Simulation summary

| formula | symmetry | case | method | volume per atom [Å3/atom] |
|---|---|---|---|---|
| Hf3STe3Se2 | No. 1 | - | LDA | 25.8 |
| MgLi2GeTe4 | No. 82 | - | PBEsol0 | 30.4 |
| SnInAlSrO6 | No. 146 | - | PBEsol | 12.2 |
| In5IrLa | No. 123 | - | PBEsol | 23.6 |
| Mo3CrZrHf | No. 160 | - | MS-PBEl | 17.2 |
| Ga4P3Sb | No. 38 | - | r2SCAN | 22.3 |
| CdPtW | No. 129 | (001) biaxial strain, ε = +1.5% | HSE06 | 17.2 |
| RuMoHf2 | No. 123 | - | PBEsol | 17.0 |